{"formula": "(001) YSc2Te4 surface", "sg": "C2/m", "case": "t_film = 6.4 Å", "xc": "r2SCAN+SOC", "remark": "doubtful: it includes the strain energy of another functional's geometry", "surface energy [J/m²]": 0.91}
{"formula": "Mg3CdTe4", "sg": "P-4m2", "case": "Sb substituting for Te (next to 2 Cd and 2 Mg), 1 in 16", "xc": "AM05", "remark": "doubtful", "net spin moment of the cell [μB]": 0.334, "largest spin moment on one atom [μB]": 0.077}
{"formula": "(010) Ag2TlAsS4 surface", "sg": "I222", "case": "t_film = 13.6 Å", "xc": "SCAN+rVV10", "remark": "doubtful: the cells may differ in a second way, such as a distortion that only some of them made, so their differences needn't come from the stated change", "ionization energy [eV]": 5.48}
{"formula": "CoAg2Cu3", "sg": "P-3m1", "case": "(11-20) surface, 8.0 Å film", "xc": "HSE", "remark": "doubtful: it includes the strain energy of another functional's geometry", "surface energy [J/m²]": 1.04}
{"formula": "NbWSi3C5", "sg": "P3m1", "case": "neutral C vacancy (site 3 of 5), 40-atom cell, from the pure elements", "xc": "PET-OMAD-S (machine-learned potential)", "formation energy [eV]": 2.53}
{"formula": "PdAl2", "sg": "Fm-3m", "xc": "r2SCAN+D3(BJ)-ATM", "density of states within about 0.4 eV of the Fermi level [states/eV per atom]": 0.376}
{"formula": "WTiSi2C4", "sg": "P3m1", "case": "(11-20) surface, 6.3 Å film", "xc": "r²SCAN", "electron affinity [eV]": 4.13}
{"formula": "(010) Ta3V2Mo3 surface", "sg": "Immm", "case": "t_film = 6.7 Å", "xc": "HSE", "density of states within about 0.2 eV of the Fermi level [states/eV per atom]": 0.758}
{"formula": "Ca2CuO3", "sg": "Immm", "case": "Y_Ca center, 10% Y doping", "xc": "HSEsol", "density of states within about 0.4 eV of the Fermi level [states/eV per atom]": 0.119}
{"formula": "Ti2ZnN", "sg": "P63/mmc", "case": "Hf_Ti center, substitution level 1/16", "xc": "LDA", "remark": "doubtful: it includes the strain energy of another functional's geometry", "substitution energy [eV]": 0.29}
{"formula": "(100) Cs2YbCl4 surface", "sg": "I4/mmm", "case": "t_film = 5.3 Å", "xc": "HSE", "surface energy [J/m²]": 0.14}
{"formula": "(110) Ba5Zn4Ga surface", "sg": "P4/mmm", "case": "t_film = 11.3 Å", "xc": "r2SCAN+SOC", "density of states within about 0.2 eV of the Fermi level [states/eV per atom]": 0.832}
{"formula": "Ca3ZnCd3", "sg": "Imm2", "xc": "r²SCAN", "volume [Å³ per atom]": 27.0}
{"formula": "(110) TiMnFePt surface", "sg": "F-43m", "case": "t_film = 8.5 Å", "xc": "GGA-PBEsol", "remark": "doubtful", "mean distance to the nearest neighbour [Å]": 2.504, "distance between the film's outermost nuclei [Å]": 6.552, "shortest distance between two atoms [Å]": 2.397}
{"formula": "Sc2Co3Al", "sg": "R-3m", "case": "V_Al⁰ center, 24-atom simulation cell", "xc": "HSE", "spin polarisation near the Fermi level [%]": 18.09, "net spin moment of the cell [μB]": 14.26, "largest spin moment on one atom [μB]": 1.850}
{"formula": "InAlPSb", "sg": "P3m1", "case": "neutral In vacancy, 36-atom cell, from the pure elements", "xc": "HSE", "remark": "doubtful: it includes the strain energy of another functional's geometry", "formation energy [eV]": 1.30}
{"formula": "(100) TaPd2 surface", "sg": "Immm", "case": "t_film = 5.7 Å", "xc": "mBEEF", "remark": "doubtful: it includes the strain energy of another functional's geometry", "surface energy [J/m²]": 2.22}
{"formula": "La3Ag2", "sg": "Fmmm", "xc": "GGA-PBEsol", "density of states within about 0.4 eV of the Fermi level [states/eV per atom]": 1.134, "shear modulus (Hill average) [GPa]": 18.87, "Young's modulus (Hill average) [GPa]": 49.26, "Poisson's ratio (Hill average)": 0.305, "longitudinal speed of sound in a polycrystal [km/s]": 2.969, "transverse speed of sound in a polycrystal [km/s]": 1.572}
{"formula": "(001) Au2Cu surface", "sg": "Pnma", "case": "t_film = 8.3 Å", "xc": "GGA-PBEsol", "density of states within about 0.2 eV of the Fermi level [states/eV per atom]": 0.357}
{"formula": "spinel ZnGa2O4", "sg": "Fd-3m", "case": "Ti_Zn center, 25% Ti doping", "xc": "r2SCAN+D3(BJ)", "remark": "doubtful: the moment doesn't fit the electron count, so bands are partly filled on this k-mesh", "calculated widest gap near the Fermi level [eV]": 3.286, "calculated gap between filled and empty levels [eV]": 0.000}
{"formula": "Mg3S2Se", "sg": "Immm", "xc": "r²SCAN", "lattice constant a [Å]": 3.740, "lattice constant b [Å]": 5.301, "lattice constant c [Å]": 11.23}
{"formula": "SiC", "case": "two-dimensional structure", "xc": "LDA", "ionization energy [eV]": 5.27}
{"formula": "SrPtAuAl5", "sg": "Imm2", "case": "(100) surface, 4.1 Å film", "xc": "r2SCAN+D3(BJ)-ATM", "remark": "doubtful", "density of states within about 0.2 eV of the Fermi level [states/eV per atom]": 0.668}
{"formula": "Y3Zn", "sg": "P4/mmm", "case": "Zn_i⁰ center, 32-atom simulation cell", "xc": "HSE", "density of states within about 0.4 eV of the Fermi level [states/eV per atom]": 0.945}
{"formula": "W2TiSi2C5", "sg": "R3m", "xc": "HISS", "density of states within about 0.4 eV of the Fermi level [states/eV per atom]": 0.262}
{"formula": "(100) Sr3Al2SnGe surface", "sg": "Imm2", "case": "t_film = 4.3 Å", "xc": "r2SCAN+D3(BJ)-ATM", "surface energy [J/m²]": 0.88}
{"formula": "Ti2Ru3Ir3Al4", "sg": "Imm2", "case": "Fe_Ir center (next to 6 Al, 4 Ir, 2 Ru and 2 Ti), substitution level 1/6", "xc": "GGA-PBEsol", "density of states within about 0.4 eV of the Fermi level [states/eV per atom]": 0.401}
{"formula": "Sr2Au3Ag", "sg": "Cm", "case": "neutral Sr vacancy (site 2 of 2), 24-atom cell", "xc": "r²SCAN", "mean outward shift of the defect site's first shell of neighbours [Å]": -0.032, "largest shift of a host atom [Å]": 0.159}
{"formula": "(11-20) Cr2TaNbC4 surface", "sg": "R-3m", "case": "t_film = 7.7 Å", "xc": "SevenNet-0 (machine-learned potential)", "surface energy [J/m²]": 2.21}
{"formula": "(110) MgCN2 surface", "sg": "I-42d", "case": "t_film = 12.6 Å", "xc": "GGA-PBEsol", "remark": "doubtful: the cells may differ in a second way, such as a distortion that only some of them made, so their differences needn't come from the stated change", "ionization energy [eV]": 6.36}
{"formula": "AgCuNiSn", "sg": "R-3m", "case": "(10-10) surface, 6.3 Å film", "xc": "HISS", "density of states within about 0.2 eV of the Fermi level [states/eV per atom]": 0.351}
{"formula": "CdIn2GeN4", "sg": "I-42m", "case": "neutral Cd vacancy, 32-atom cell, from the pure elements", "xc": "MACE-MPA-0 (machine-learned potential)", "formation energy [eV]": 2.99}